First-principles data

When the reaction O-H* + O-B(OH)2* → (O)2B(OH)* + H2O (condensation; following O-H* + BCl3 → O-BCl2* + HCl and then O-BCl2* + H2O → O-BCl(OH)* + HCl and then O-BCl(OH)* + H2O → O-B(OH)2* + HCl; the grafted B is bonded to one O of the surface) on amorphous SiO₂ with an areal OH density of 4.1 groups/nm² (1.45 nm² cell) is calculated with rev-vdW-DF2//r2SCAN+rVV10 (remark: not checked against measurements; one patch of a glass that a learned potential made), the E_rxn to fully separated products is 0.20 eV, the ΔE_rxn (separated products, best site found) is 0.05 eV, the reaction energy to the adsorbed products, before desorption is -0.18 eV and the desorption energy of the gas-phase product is 0.38 eV.
We ran r2SCAN+rVV10//rev-vdW-DF2 on the reaction Cu(hfac)* → Cu(CF3C(O)CC(CF3)O)* + H* on Al/Cu-terminated η2-CuAl(001) (axes b < c < a) (hfac: hexafluoroacetylacetonate) (remark: this method puts whole depositions too far uphill) and found that its energy of reaction with all species adsorbed separately is 1.26 eV.